DFT results

Calculations on HfWAlC (P-6m2) with PET-OMAD-S (machine-learned potential) yield a formation energy of -0.41 eV atom⁻¹.